DFT results

We ran PBEsol ΔSCF on r2SCAN+rVV10 geometries on a surface Hf atom (bonded to 5 O and N, and to O of the adsorbate; 1.2 Å below the adsorbate-free surface's top heavy atom) beside intact adsorbed H2O on aminated monoclinic HfO2(001), with 3.8 bridging NH2 and 3.8 bridging OH per nm² (coverage 0.95 per nm²) (remark: its lab check passed, but had no case like this; the surface is metastable, as it has a lower form; at best metastable, as a reacted form is lower; less sure for a transition metal in a compound) and found that its Hf 4f7/2 binding energy shift relative to the substrate peak is -0.11 eV.